Formula; Symmetry; System; Functional; Remark; Result; experiment
antifluorite beryllium carbide; -; P dopant on a C site (P_C), 1 in 8; r2SCAN; -; "a 4.447 Å; avg. dopant–NN distance (8 neighbors) 2.087 Å; volume change per atom 8.512 %"; -
cubic Ru₃Pt; Pm3̄m; neutral Ru on the Pt site (Ru_Pt), 32-atom cell; PBE; -; density of states within about 0.4 eV of the Fermi energy 1.034 states/eV per atom; -
hexagonal V₂WTa₃C₆; P6̄; -; PBEsol; -; "density 11.50 g/cm3; average nearest-neighbor distance 2.078 Å; a 5.107 Å; lattice constant c 5.760 Å; mean V–neighbor distance (6 nearest neighbors) 2.058 Å; mean W–neighbor distance (6 nearest neighbors) 2.146 Å"; -
monoclinic In₂Ga₃AlSb₆; Cm; -; PBEsol; -; average volume per atom 30.6 Å³ per atom; -
monoclinic yttrium niobate(0 0 1); P2/c; 8.0 Å film; PBE; -; "average nearest-neighbor distance 1.946 Å; distance between the top and bottom atomic planes of the slab 7.316 Å; minimum interatomic distance 1.840 Å"; -
orthorhombic Sn₂SSe; Amm2; 2D slab, 4 layers; rev-vdW-DF2; -; "average nearest-neighbor distance 2.664 Å; thickness t measured between outermost atomic centres 20.27 Å; mean interlayer distance 5.808 Å"; -
rhombohedral In₂Al₃As₄Sb(112̄0); R3m; 8.4 Å film; PET-MAD-S 1.6 (machine-learned potential); -; surface energy per unit area 0.63 J/m²; -
Sc₂Al; -; thin film exposing the (112̄0) face, about 7 Å thick; PBE; -; density of states within about 0.2 eV of the Fermi energy 1.333 states/eV per atom; -
monoclinic Ta₃Ge₂Si₄(0 0 1); C2; 13.3 Å film; PBE; -; "average nearest-neighbor distance 2.602 Å; distance between the top and bottom atomic planes of the slab 11.66 Å; minimum interatomic distance 2.523 Å"; -
NiZnAl4; I422; (100) surface, 15.1 Å film; r²SCAN+rVV10; -; density of states within about 0.2 eV of the Fermi energy 0.341 states/eV per atom; -
beta-silicon nitride(0001); -; 5.9 Å film; PBEsol; -; electron affinity χ 3.99 eV; Si3N4 (amorphous): electron affinity 2.1 eV
alpha-germanium monosulfide; -; 2D slab, 3 layers; LDA; -; hole effective mass (harmonic mean over directions) 1.919 m_e; -
rhombohedral CaMgSiCO₆; R3; -; PBEsol; -; average volume per atom 11.5 Å³ per atom; -
rhombohedral MgSnAs₂(112̄0); R3m; 4.3 Å film; PBE; -; ionization potential (IP) 5.39 eV; -
anti-CdI2-type Ti2O; P-3m1; (10-10) surface, 12.9 Å film; SevenNet-l3i5 (machine-learned potential); -; surface energy per unit area 1.51 J/m²; -
TaPt3; Pmmn; (100) surface, 6.8 Å film; CHGNet 0.3.0 (machine-learned potential); -; surface energy per unit area 0.84 J/m²; -
NiSe2; Pa-3; B substituting for Se, 1 in 16; PBEsol; -; substitution energy 2.21 eV; -
orthorhombic NbWSe₄; Pmmn; neutral W on the Nb site (W_Nb), 24-atom cell, from the pure elements; LDA; doubtful: it includes the strain energy of another functional's geometry; defect formation enthalpy ΔHf 1.04 eV; -
YAl2N3; Pmmm; -; PBE; -; heat of formation -1.04 eV/atom; -
trigonal NiAgIn₃(112̄0); P3m1; 7.0 Å film; r²SCAN+rVV10; -; workfunction 4.34 eV; -
orthorhombic Sr₂Ni₂SiGe; Pmm2; Ga dopant on a Ge site (Ga_Ge), 1 in 4; PBEsol; -; density of states within about 0.4 eV of the Fermi energy 0.793 states/eV per atom; -
hexagonal zirconium trichloride; P6₃/mcm; -; PBE+D3(BJ); doubtful; density of states within about 0.4 eV of the Fermi energy 0.275 states/eV per atom; -
orthorhombic Cr₂PAs(1 0 0); Pmn2₁; 7.8 Å film; PBEsol; doubtful; surface energy per unit area 2.15 J/m²; -
SnSe2; Fd-3m; (001) surface, 11.1 Å film; HSE06@PBE; -; electron affinity χ 5.28 eV; SnSe2 (P-3m1): electron affinity 5.18 eV (n-type)